Simulation summary

Compound; Symmetry; System; Theory; Small-strain Young's modulus [GPa]
aluminium arsenide; F-43m, no. 216; under uniaxial tension along [210], all other stress components relaxed; DFT-r2SCAN; 102